Calculated properties

We ran DFT-r2SCAN on an ordered alloy with Zr on 1 of 16 Mo sites in Mo [Im-3m] (neutral Mo15Zr cell of symmetry Pm-3m) and found that its average lattice parameter a referred to the host unit cell is 3.172 Å.